one P atom on suspended 1H-WS2 monolayer with a closest-spaced top–bottom pair of S vacancies (translocation transition state) was studied in r2SCAN+rVV10 (remark: bonds of the sheet break open), where its calculated gap between the filled and empty levels at Γ (in a periodic sheet of 79 atoms) equals 0.30 eV.

Within HSE06 ΔSCF on r2SCAN+rVV10 geometries, a surface Hf atom (bonded to 5 O and N, and to Cl of the adsorbate; 1.3 Å below the adsorbate-free surface's top heavy atom) beside intact adsorbed Cl2 on aminated (001) surface of monoclinic HfO2 with 3.8 bridging NH2 and 3.8 bridging OH groups per nm² (surface coverage 0.95 nm⁻²) (remark: its lab check passed, but had no case like this; the surface is metastable, as it has a lower form; its calibration, in a metal, may not carry over; at best metastable, as a reacted form is lower; a bond of the surface opens; less sure for a transition metal in a compound) is found to have a core-level Hf 4f7/2 binding energy (from the vacuum level of the adsorbate-free surface, calibrated to one measured line) of 20.64 eV.

The reaction O-ZnCl* + H2O → O-Zn(OH)* + HCl (co-reactant's ligand exchange; following O-H* + ZnCl2 → O-ZnCl* + HCl; the grafted Zn is bonded to one O and one OH of the surface) on SiO2(101) (α-cristobalite, 4.9 single silanols/nm²) (periodic cell with a 1.63 nm² cross section) was studied in HSE06-D3(BJ)//r2SCAN+rVV10, where its lowest unoccupied level of the slab (after the step, with any gaseous product gone, relative to vacuum) equals -1.64 eV.

an intermediate of the gas-phase ligand exchange NiH(tmeda)Cl + BH3 → NiH2(tmeda) + BH2Cl (triplet, with both the old and the new bonds; tmeda: tetramethylethylenediamine) was studied in ωB97X-D3(BJ), where its Ni-B distance (additional bond between the two reactants) equals 2.52 Å, its Ni-B Mayer bond order (additional bond between the two reactants) equals 0.13, its total Hirshfeld charge on the first reactant's atoms equals 0.30 e and its net spin population on the first reactant's atoms equals 1.92.